Computed values

When the point defect Sr_Nb (6-fold site) in Nb3Si2 (space group P4/mbm) (1/18 substitution) is calculated with DFT-PBEsol, the ΔE_sub is 3.00 eV.
We ran DFT (r2SCAN) on AgPdAu2Sn16 (space group P2) and found that its calculated density is 8.245 g/cm^3, its mean nearest-neighbour distance is 2.854 angstrom, its unit-cell edge length a is 6.567 angstrom, its b-axis lattice constant is 13.11 angstrom, its cell parameter along the c axis is 6.721 angstrom and its β angle of the conventional unit cell is 119.2 °.
When the (010) face of Cu2HgSiS3Se (space group Cm) (7.8 Å thick film) is calculated with hybrid DFT (HSE06), the mean nearest-neighbour distance is 2.222 angstrom, the separation of the film's two opposite outermost atomic planes is 7.758 angstrom and the minimum atomic pair distance r_min is 2.057 angstrom.
When the neutral point defect v_Al (next to 11 Al and 1 Ni) in NiAl8 (space group I4/mmm) (Ni-rich environment, 27 atoms per supercell) is calculated with MACE-MPA-0 (machine-learned potential), the formation energy E_f is 0.43 eV.
We ran rev-vdW-DF2 on AlGaIn6N6As2 (space group Cm) and found that its ΔHf is -0.08 eV/atom.
We ran hybrid DFT (HSE06) on Sr substituting for Y in YScAl2N4 (space group R3m) (1 in 4) (remark: doubtful: it includes the strain energy of another functional's geometry) and found that its ΔE_sub is 4.90 eV.
We ran optB88-vdW on the (110) surface of Cr5Ir (space group P4/mmm) (6.0 Å film) (remark: doubtful: it includes the strain energy of another functional's geometry) and found that its γ_surf is 3.11 J/m2.
When the neutral point defect Te_Ge (site 2 of 4) in Sn4Ge4SeTe7 (space group P1) (32 atoms per supercell) is calculated with DFT-PBEsol, the calculated energy gap between occupied and unoccupied states is 0.000 eV.
We ran r²SCAN+SOC on the (100) surface of BaPt2GeBi (space group P21/m) (19.1 Å film) and found that its work function is 3.58 eV.
When the (001) face of Pt7Ag5 (space group C2/m) (13.7 Å thick film) is calculated with hybrid DFT (HSE06) (remark: doubtful), the work function is 5.27 eV.
We ran DFT (LDA) on the point defect P_C in TiSiC2 (space group P-4m2) (x_P = 3.12%) and found that its calculated largest energy gap near the Fermi level is 0.226 eV and its calculated energy gap between occupied and unoccupied states is 0.000 eV.
We ran r²SCAN0 on MgCd5Se6 (space group R3) and found that its calculated largest energy gap near the Fermi level is 2.807 eV and its calculated energy gap between occupied and unoccupied states is 2.807 eV.
When CaZn3Ta4N4O8 (space group P-42m) is calculated with MACE-MPA-0+D3(BJ) (machine-learned potential) (remark: doubtful: the cell and its end members may not have kept one structure), the excess enthalpy over a mechanical mixture of I4/mcm CaTaNO2 and I4/mcm ZnTaNO2 is 5.561 meV per atom.
We ran HISS on the (110) surface of Li2UBr6 (space group C2/m) (11.3 Å film) and found that its net spin moment is 0.22 Bohr magnetons per atom.
We ran hybrid DFT (HSE06) on the neutral point defect Va_I (next to 2 Mg and 1 V) in a sheet of MgVI4 (36 atoms per supercell) and found that its conduction band minimum below the vacuum level is 2.82 eV.
We ran DFT (r2SCAN) on Nb substituting for Si in Hf3Si2 (space group P4/mbm) (1 in 12) and found that its electronic DOS in a window of about ±0.4 eV centered on the Fermi energy is 0.594 states/eV per atom.